Simulation summary

Q: What does r2SCAN+rVV10 give for P42/nmc-phase ZrO<sub>2</sub> whose cation sites are 18.8% Bi and whose O sites are 4.69% vacant, the vacancies compensating the dopant (zero stress, one Zr<sub>26</sub>Bi<sub>6</sub>O<sub>61</sub> special quasirandom structure (SQS))?
A: The mean q<sub>B</sub>(Bi) is 1.99 e, the mean q<sub>B</sub>(Zr) is 2.69 e and the mean q<sub>B</sub>(O) is -1.34 e.